DFT results

Within DFT (PBEsol), BaNbCN in P4/nmm is found to have a volume of 17.1 Å³ per atom.
Within r²SCAN+rVV10, a (010)-oriented GaZrSc$_{3}$Si$_{2}$Te surface in Cmcm, no. 63 is found to have a work function of 3.92 eV.
a (10$\bar{1}$1)-oriented Ir$_{2}$B surface in P6$_{3}$/mmc, no. 194 was studied in DFT (r2SCAN), where its surface energy equals 2.17 J/m².
Within DFT (r2SCAN), a (201)-oriented AlMo$_{2}$B$_{2}$ surface in P4/mbm, no. 127 is found to have a surface energy of 2.68 J/m².
Within DFT (r2SCAN), Hf$_{2}$GeN in P6$_{3}$/mmc, no. 194 is found to have a bulk modulus of 181 GPa.
a (11$\bar{2}$2)-oriented Ti$_{6}$ON surface in P$\bar{3}$1c, no. 163 was studied in DFT (r2SCAN), where its work function equals 3.94 eV.
Mo2GeC in R-3m was studied in DFT (r2SCAN), where its net moment equals 0.00 μB per atom.
Within r²SCAN+rVV10, Ca$_{4}$Ge$_{2}$S$_{3}$ in P$\bar{3}$m1, no. 164 is found to have an energy of formation of -1.84 eV per atom.